Computed values

Task: estimate the r²SCAN result for CdSnPAs (I212121).
Answer: formation energy -0.2 eV per atom

Q: What does GGA-PBEsol give for Mn4Rh8Al3Si (Pm-3m)?
A: The formation energy is -0.6 eV per atom.

Q: What does LDA give for In6NSb3As2 (Cm) (remark: doubtful: it includes the strain energy of another functional's geometry)?
A: The formation energy is -0.1 eV per atom.

Task: estimate the r2SCAN+D3(BJ) result for Hf2Ti2VSe10 (C2/m).
Answer: formation energy -1.3 eV per atom

Task: estimate the BLYP result for TaRhCoZn (F-43m) (remark: doubtful: it includes the strain energy of another functional's geometry).
Answer: formation energy -0.3 eV per atom

Q: What does mBEEF give for TiRh (Cmcm) (remark: doubtful: it includes the strain energy of another functional's geometry)?
A: The formation energy is -0.9 eV per atom.
Measurements on TiRh (phase not stated) find a formation enthalpy of -143 kJ/mol (calorimetry at 1400 K, high-temperature mixing calorimetry).

Q: What does HSE give for HfZrN2O (I4mm)?
A: The formation energy is -2.3 eV per atom.

Task: estimate the MS-B86bl result for InGa2N2As (Imm2) (remark: doubtful: it includes the strain energy of another functional's geometry).
Answer: formation energy 0.0 eV per atom

Task: estimate the rev-vdW-DF2 result for Zr3S2Se3Te (Cm).
Answer: formation energy -1.4 eV per atom

Task: estimate the GGA-PBEsol result for Pt8Ag (P-31m).
Answer: formation energy 0.0 eV per atom

Q: What does r²SCAN give for Mg5Ni (P4/mmm)?
A: The formation energy is 0.0 eV per atom.

Q: What does HSE give for cubic Y2O3 (Ia-3)?
A: The formation energy is -3.7 eV per atom.
In the lab, Y2O3 (Ia-3) shows a formation enthalpy of -1905.3 kJ/mol (298 K).